1. O-site Cl dopant in a-Ga2O3, Ga–O bond distances of 1.86, 1.86 and 1.91 Å at this oxygen site before the defect is introduced: HSE (remark: a learned potential made the glass; not checked against measurements; one site in one model) Fermi level, counted upwards from the conduction band minimum, at which the ion takes two electrons and parts into a neutral O vacancy and a distant ion (charge +1) -0.52 eV
2. F_O defect in a-In-Ga-Zn-O with a cation ratio of In:Ga:Zn = 4:1:1, avg. over sites: DD-PBE0 (remark: a learned potential made the glass; not checked against measurements; the sites that gave a value needn't be typical; some of the neutral vacancies are shallow in r2SCAN, and may ionise in a larger cell) Fermi level, counted upwards from the conduction band minimum, at which the ion takes two electrons and parts into a neutral O vacancy and a distant ion (charge +1) 0.54 eV
3. Cl on O's site in amorphous In-Zn oxide (In:Zn = 5:1), at an O site originally bonded to Zn at 1.93 Å, In at 2.10 Å, In at 2.14 Å: HISS (remark: a learned potential made the glass; not checked against measurements; one site in one model; a lower form exists) Fermi level, counted upwards from the conduction band minimum, at which the ion takes two electrons and parts into a neutral O vacancy and a distant ion (charge +1) 0.48 eV
4. F_O defect in a-In-Ga-Zn-O with a cation ratio of In:Ga:Zn = 2:1:1, O site, original bond lengths 1.87 Å (Ga), 2.10 Å (In), 2.25 Å (In): r²SCAN (remark: a learned potential made the glass; not checked against measurements; one site in one model) Fermi level, counted upwards from the conduction band minimum, at which the ion takes two electrons and parts into a neutral O vacancy and a distant ion (charge +1) 0.93 eV
5. F on O's site in amorphous In-Ga oxide (In:Ga = 2:1), at an O site originally bonded to Ga at 1.83 Å, In at 2.03 Å, In at 2.11 Å: DD-PBE0 (remark: a learned potential made the glass; not checked against measurements; one site in one model) Fermi level, counted upwards from the conduction band minimum, at which the ion takes two electrons and parts into a neutral O vacancy and a distant ion (charge +1) 0.51 eV
6. O-site Cl dopant in a-InGaZnO4, avg. over sites: DD-PBE0 (remark: a learned potential made the glass; not checked against measurements; some of the neutral vacancies are shallow in r2SCAN, and may ionise in a larger cell) Fermi level, counted upwards from the conduction band minimum, at which the ion takes two electrons and parts into a neutral O vacancy and a distant ion (charge +1) 0.04 eV
7. F_O defect in a-In-Ga-Zn-O with a cation ratio of In:Ga:Zn = 3:2:1, In–O bond distances of 2.08, 2.13 and 2.27 Å at this oxygen site before the defect is introduced: HISS (remark: a learned potential made the glass; not checked against measurements; one site in one model) Fermi level, counted upwards from the conduction band minimum, at which the ion takes two electrons and parts into a neutral O vacancy and a distant ion (charge +1) 0.35 eV
8. F_O defect in a-In-Ga-Zn-O with a cation ratio of In:Ga:Zn = 1:4:1, site: O, original first shell: 3 Ga at 1.85/1.90/2.13 Å + 1 Zn at 2.20 Å: DD-PBE0 (remark: a learned potential made the glass; not checked against measurements; one site in one model) Fermi level, counted upwards from the conduction band minimum, at which the ion takes two electrons and parts into a neutral O vacancy and a distant ion (charge +1) 0.02 eV